1. reaction CH₂C(O)O* + O* → CHC(O)O* + OH* on the Rh(111) surface: RPBE//rev-vdW-DF2 ΔE‡ from the separately adsorbed reactants 1.76 eV
2. boron-assisted abstraction MoCl₅* + B* → MoCl₄* + BCl* on Mo(110) precovered with 23.2 B per nm², lateral cell area: 1.12 nm²: optB88-vdW//rev-vdW-DF2 (remark: the same calculation in rev-vdW-DF2 missed its lab check on clean surfaces' barriers; the barrier may be too low, as DFT didn't follow the whole path; DFT didn't follow the whole path) ΔE‡ from the separately adsorbed reactants 0.38 eV